r2SCAN predicts that Zr on Sc's site next to Zr on Sc's site in cubic Sc2O3 in Ia-3 (in its lowest form at each charge) (remark: the supercell may bias an open shell's anisotropy; not checked against measurements) has a min. slope of formation energy vs. (001) biaxial tensile strain across orientational variants of the defect, q = -1, E$_F$ = VBM of -113 meV/%, a (dE_f/dε_∥)_max over orientations, (001) biaxial strain, tension positive, q = -1, E$_F$ = E$_{VBM}$ of -105 meV/%, a minimum ∂E$_{form}$/∂ε over orientations, uniaxial tension along [110] with lateral relaxation, charge state -1, Fermi level at E$_v$ of -67 meV/% and a formation energy change per unit tensile strain under [110] uniaxial stress, highest value over orientations, q = -1, E$_F$ at the valence band maximum of -19 meV/%.
PBEsol on HSE06 geometries predicts that Te$_{Si}$–O$_{i}$ in diamond cubic Si in Fd$\bar{3}$m (charge +1, spin 1/2, about Cs symmetry, nucleus: Si with 3 Si at 2.32 to 2.35 Å and 1 Te at 2.68 Å, with the most spin, mean of 2 alike) (remark: probably depends on the cell's size) has a spin density integrated over the atom's Voronoi cell of 0.092 electrons.
r2SCAN gives the point defect Sn$_{Ti}$ in rhombohedral TiBaO$_3$ in R3m a nearest-neighbour distance d$_{NN}$ of Sn (neighbour: O), charge 0 of 2.05 Å and a magnitude of the Sn displacement from its lattice site for defect charge 0 of 0.11 Å.
rev-vdW-DF2 + harmonic transition-state theory gives inward diffusion of Cl at the Cu(100) surface (1.7 Cl atoms/nm², from its most stable site on the surface to that 2.15 to 4.3 Å deep) (remark: not checked against measurements; a lower route may have been missed; the saddle leads to a state with a displaced host atom) a decadic logarithm of the 200 °C rate coefficient in s⁻¹ of -49.6, a decadic logarithm of the 300 °C rate coefficient in s⁻¹ of -38.9 and a decadic logarithm of the 400 °C rate coefficient in s⁻¹ of -31.5.
DD-PBE0 on HSE06 geometries predicts that the point defect Ti$_{Ga}$ in monoclinic Ga$_2$O$_3$ (charge 0, spin 1/2, on the Ga site with 6 O at a mean 2.00 Å, about Cs symmetry, nucleus: Ti with 6 O at 1.96 to 2.14 Å, part of the defect and with the most spin) (remark: transition-metal guests' couplings missed their lab check; the orbital term is left out, and may be large) has a ⁴⁷Ti anisotropic hyperfine coupling b (A∥ = a + 2b) of 17.5 MHz.
harmonic transition-state theory on r2SCAN+rVV10//rev-vdW-DF2 predicts that the reaction CoCp(CO)2* → Co(cyclo[CCHCHCHCH])(CO)2* + H* on Co/Si-terminated CoSi(100) precovered with 6.4 Cl per nm² (1.56 nm² cell) (remark: the same calculation in rev-vdW-DF2 missed its lab check on clean surfaces' barriers; the energy of spin polarization is rev-vdW-DF2's; any barrier to entering the layer is left out; the slab's lower magnetic state isn't used; may be too fast, as any rise to the separated fragments isn't counted) has a log10 of the reactive sticking probability at 300 °C, assuming no blocking by the layer of 0.0.
transition-state theory on r2SCAN+rVV10 gives an isolated Bi adatom at the A step of stepped Os(0001) (square microfacet) (remark: this method missed its lab check on barriers) a k$_{terrace}$ per path for hopping (T = 25 °C) of 1.1e+09 s⁻¹, a k$_{terrace}$ per path for hopping (T = 100 °C) of 4.5e+09 s⁻¹, a k$_{terrace}$ per path for hopping (T = 250 °C) of 2.2e+10 s⁻¹ and a k$_{terrace}$ per path for hopping (T = 400 °C) of 5.5e+10 s⁻¹.
ωB97M-V/C-PCM//B3LYP-D4 predicts that Si–F bond cleavage in Si(OH)$_3$-F by H2O in aqueous solution (no further explicit waters, etchant at 1 mol/L, associative path) (remark: this method missed its lab check) has an activation free energy at 25 °C (largest rise from the reactants or any earlier minimum) of 132.6 kJ mol⁻¹ and a base-10 logarithm of the per-bond Eyring rate (s⁻¹) in neat water at 25 °C of -10.4.
one-shot HSE06 on r2SCAN+rVV10 orbitals and geometries predicts that a freestanding Hf$_{0.5}$Zr$_{0.5}$O$_2$ membrane with (100) faces and 8 cation layers, derived from the centrosymmetric Pbcn polymorph (indexed on a 4.9 × 5.7 × 5.2 Å cell, Hf and Zr in alternate planes, bare) (remark: not checked against measurements; it may have no barrier to the lower form; only metastable) has a γ$_{surf}$ (mean of both faces) of 1.89 J m⁻² and an E − E(bulk monoclinic P21/c) of 518.4 meV per cation.
optB88-vdW on rev-vdW-DF2 geometries predicts that an ordered monolayer of the thiol C6H6S (R-SH → RS* + H*, R = phenyl, H* on a surface anion) on bare rutile TiO2(110) (5.23 molecules per nm², 2 per cell) (remark: this kind of calculation missed its lab check; sensitive to the slab's thickness; such changes were mostly too negative; not every molecule is bonded to the surface; protons moved, so the layer isn't quite the equation's product) has a work function change upon coating (vacuum level shift, no band bending) of -0.63 eV.
transition-state theory on RPBE//r2SCAN+rVV10 predicts that the reaction O-Si(OH)(OEt)2* + H2O → O-Si(OH)2(OEt)* + EtOH (co-reactant's ligand exchange; following O-H* + Si(OEt)4 → O-Si(OEt)3* + EtOH and then O-Si(OEt)3* + H2O → O-Si(OH)(OEt)2* + EtOH; the grafted Si is bonded to one O of the surface) on α-cristobalite SiO2(101) with 4.9 single silanols per nm² (1.63 nm² cell) (remark: r2SCAN+rVV10 missed its lab check on barriers; a higher saddle may lie on the way) has a log10(r/s⁻¹) per free site from the gas at 1 Torr and 100 °C of -13.0, a log10(r/s⁻¹) per free site from the gas at 1 Torr and 200 °C of -10.1, a log10(r/s⁻¹) per free site from the gas at 1 Torr and 300 °C of -8.2, a log10(r/s⁻¹) per free site from the gas at 1 Torr and 400 °C of -6.8, a log10(k/s⁻¹) from the adsorbed state at 100 °C of -4.9 and a log10(k/s⁻¹) from the adsorbed state at 200 °C of -1.4.
TASK gives a C vacancy with added H near the interface of nitrided SiO2 on the polar faces of 4H-SiC (3.8 Å into the 4H-SiC from interface 1, the Si face, (0001), of 4H-SiC against nitrided SiO2) (remark: one site in one model; one charge is only metastable; the passivant doesn't stay bonded at the defect; the defect moves or rebonds away from this site; the same calculation in HSE06 missed its lab check) a position of the -1/-2 charge transition level relative to the valence-band maximum of 4H-SiC of 3.11 eV.
HSE06 (partly with r2SCAN force constants) + T-matrix and Boltzmann transport predicts that Ir on In's site in bixbyite In2O3 in Ia-3 (S6-symmetric In site, charge +1, 1 unpaired electron, no free-carrier scattering, 1e20 defects/cm³) (remark: the same calculation in r2SCAN missed its lab check on dopants that give free carriers; leaves out scattering by the defect's spin or reorientation) has an average phonon-defect relaxation rate 1/τ at 0.5 THz, mass mismatch only of 0.0069 ns⁻¹, an average phonon-defect relaxation rate 1/τ at 1 THz, mass mismatch only of 0.12 ns⁻¹, an average phonon-defect relaxation rate 1/τ at 1.5 THz, mass mismatch only of 0.80 ns⁻¹, an average phonon-defect relaxation rate 1/τ at 2 THz, mass mismatch only of 4.3 ns⁻¹, an average phonon-defect relaxation rate 1/τ at 3 THz, mass mismatch only of 35 ns⁻¹ and an average phonon-defect relaxation rate 1/τ at 4 THz, mass mismatch only of 25 ns⁻¹.
r2SCAN predicts that an O atom (bonded to 1 In and 2 Ga; to 2 In and 2 Ga without the defect; 3.74 Å from the defect) at an O vacancy (charge 0; the missing O was bonded to 2 In and 1 Ga; nearest metals In at 1.8 Å, Ga at 1.8 Å, In at 2.5 Å, Ga at 3.6 Å and Ga at 3.6 Å) in a-InGaO (In:Ga = 1:2) (remark: not checked against measurements; a learned potential made the glass; with the core hole its sign may differ) has an O 1s BE shift (initial state only) vs. mean O BE of the defect-free film of -0.70 eV and an O 1s binding energy shift without final-state effects, relative to the same atom in the absence of the defect of -0.28 eV.
RPBE//rev-vdW-DF2 gives HCHO adsorbed on Al/Cu-terminated θ-CuAl$_2$(101) (remark: the same calculation in rev-vdW-DF2 missed its lab check on binding energies) a harmonic Gibbs free energy of adsorption at 10 Pa and 200 °C of 0.40 eV, a harmonic Gibbs free energy of adsorption at 10 Pa and 300 °C of 0.66 eV and a harmonic Gibbs free energy of adsorption at 10 Pa and 400 °C of 0.92 eV.
r2SCAN ΔSCF on r2SCAN+rVV10 geometries predicts that an F atom (in F5W; bonded to W) of the adsorbed product of the step O-H* + WF6 → O-WF5* + HF on a-Al$_2$O$_3$ (7.2 OH/nm²) (coverage 0.90 per nm²) (remark: not checked against measurements; one small patch, and a learned potential made the glass; the surface is metastable, as it has a lower form; the product may have lower forms; less sure, as electrons probably drifted into a level that the hole pulls down) has a F 1s binding energy shift relative to F bonded to W in gas-phase WF$_6$ of -3.02 eV and a F 1s core-level shift minus its initial-state part, relative to F bonded to W in gas-phase WF$_6$ of -0.93 eV.
r2SCAN molecular dynamics predicts that a recoiling Ga atom in GaInAs$_2$ (CuAu-ordered zinc blende structure, bonded to 4 As, 144-atom cell at 0 K, kicked about 3° off [100], 51° from pointing at a bonded neighbour, on a line that passes 1.9 Å from the As atom 4.5 Å ahead, one trajectory after a recoil of 17.2 eV) has a displacement of the primary knock-on atom from its lattice site at 650.26 fs of 5.68 Å.
DD-RSH-CAM predicts that the point defect Mn$_{i}$ in Al$_7$ScN$_8$ in Cm (an ordered alloy) (remark: a lower state may be missing; less sure for a partly filled d or f shell; this method missed its lab check) has a transition level ε(3+/4+) measured from the VBM of 0.32 eV, a transition level ε(3+/4+) measured down from the CBM of 5.69 eV, a transition level ε(2+/3+) measured from the VBM of 1.69 eV, a transition level ε(2+/3+) measured down from the CBM of 4.31 eV, a transition level ε(-/2+) measured from the VBM of 4.63 eV and a transition level ε(-/2+) measured down from the CBM of 1.38 eV.
DD-r2SCAN predicts that Ti on Si's site next to interstitial H in β-Si3N4 in P63/m (in its lowest form at each charge) (remark: not checked against measurements) has a lowest principal value of the defect elastic dipole, q = +1, Fermi energy at the valence-band maximum (expansion positive) of 12.0 eV, an intermediate principal double-force moment of the defect (elastic dipole, positive = expansive), charge +1, Fermi level at the top of the valence band of 15.1 eV and a P$_{max}$(q = +1, E$_F$ = E$_{VBM}$), largest eigenvalue of the elastic dipole tensor (positive = expansion) of 16.9 eV.
r2SCAN gives an H atom in an interstitial position near the boundary between orthorhombic Hf$_{0.5}$Zr$_{0.5}$O$_2$(100) and amorphous SiO$_2$ (6.4 Å into the amorphous SiO2 from interface 1, bonded to 1 O at charge +1, bonded to 1 Si at charge -1, Fermi level at the VBM of orthorhombic Hf0.5Zr0.5O2, against H2 molecules) (remark: one site in one model; not checked against measurements) a defect formation energy in charge state +1 of -1.66 eV.
r2SCAN+rVV10 gives (0001)-oriented wurtzite Al$_{0.67}$Sc$_{0.33}$N between short-circuited titanium-terminated TiN(111) electrodes (8 cation planes thick, ordered alloy with zigzag chains of the rarer cation, rock-salt TiN strained to fit the film, single domain, with 1/3 F added for each outermost cation at its top interface, polarized toward the top interface) (remark: not checked against measurements; the electrode is strained by up to 5.6%; includes any change in the interface's reconstruction) an energy change from the stoichiometric interface (relative to F2 at 0 K, uncorrected) of -4.58 eV per F added.
HSE06 on r2SCAN geometries gives an O atom (bonded to 3 Zn; 2.80 Å from the defect) at interstitial H (charge -1; as a hydroxyl; nearest metals Zn at 2.4 Å, Zn at 2.5 Å, Ga at 2.6 Å, Zn at 2.7 Å and Ga at 3.2 Å) in a-GaZnO (Ga:Zn = 1:2) (remark: such values missed their lab check; a learned potential made the glass; the structure isn't a minimum in HSE06; metals trap two of the electrons, and in HSE06 such forms are almost never as stable as charge +1; includes a lasting rearrangement of the glass) a ¹⁷O QCC (C_Q) of 4.64 MHz.
r2SCAN ΔSCF on r2SCAN+rVV10 geometries gives a surface Si atom (bonded to 4 Ni and Si, and to F of the adsorbate; 0.1 Å above the adsorbate-free surface's top heavy atom; one of 2 alike) beside reacted TaF5 (split into F4Ta (on Si) and F (on Si)) on pristine NiSi(010) in the Pnma setting with b as the smallest lattice parameter (coverage 0.89 per nm²) (remark: its lab check passed, but had no case like this; the thin slab distorts; the surface is metastable, as it has a lower form; other products may be lower) a Si 2p3/2 BE (vs. E$_F$, one-point calibration to experiment) of 100.09 eV, an E$_B$(Si 2p3/2) − E$_B$(substrate Si 2p3/2) of 0.52 eV, a Si 2p3/2 XPS shift due to initial-state effects, measured from the substrate's own peak of 0.23 eV and a final-state term of ΔE$_B$(Si 2p3/2) relative to the substrate peak of 0.29 eV.
r2SCAN gives Pca2₁ HfO$_2$:C (1.56% anion-site substitution, 1.56% of O sites vacant for charge compensation) (stress-free, Hf32CO62 cell, single domain, axis 1 the long one and 3 along the polarization as counted from fluorite) (remark: not checked against measurements) a d33 piezoelectric coefficient of -0.9 pm/V, a d31 piezoelectric coefficient of -3.7 pm/V, a d32 piezoelectric coefficient of -1.4 pm/V, a d15 piezoelectric coefficient of -2.7 pm/V, a d24 piezoelectric coefficient of 7.8 pm/V and a d$_{33,f}$ with in-plane substrate clamping, along c of -2.33 pm/V.